First-principles data

| Compound | Space group | Case | Functional | N↑ − N↓ summed over all C atoms [electrons] | N↑ − N↓ summed over all Si atoms [electrons] | N↑ − N↓ summed over all V atoms [electrons] |
|---|---|---|---|---|---|---|
| 4H-SiC | P63mc | Si on C's site next to vanadium (V, which isn't a vacancy) on Si's site, 4H polytype, charge -1, spin 1, on the quasi-cubic site of C and the quasi-cubic site of Si, about C3v symmetry | PBEsol on HSE06 geometries | 0.25 | 0.31 | 1.44 |